{"formula": "N2H8AtCl", "sg": "F-43m", "xc": "MS1", "mean electron mass [m_e]": 0.32}
{"formula": "Hg4At3Br5", "sg": "Cm", "xc": "rVV10", "mean electron mass [m_e]": 0.27}
{"formula": "ordered Mg0.6Zn0.4S0.8Te0.2", "sg": "P1, no. 1", "xc": "DFT (r2SCAN)", "mean electron mass [m_e]": 0.23}
{"formula": "CoGeHfMn", "sg": "F-43m, no. 216", "xc": "DFT (r2SCAN)", "mean electron mass [m_e]": 1.65}
{"formula": "ordered Hg0.75Zn0.25S0.25Te0.75", "sg": "R3m, no. 160", "xc": "MVS", "mean electron mass [m_e]": 0.12}
{"formula": "AuCs2I3Rb2", "sg": "Cmmm, no. 65", "xc": "DFT (PBEsol)", "mean electron mass [m_e]": 0.76}
{"formula": "Ag2CdSe4Si", "sg": "Pmn21, no. 31", "xc": "AM05", "mean electron mass [m_e]": 0.09}
{"formula": "Pb2TiSnO6", "sg": "P4mm", "xc": "DFT (PBEsol)", "remark": "doubtful", "mean electron mass [m_e]": 0.77}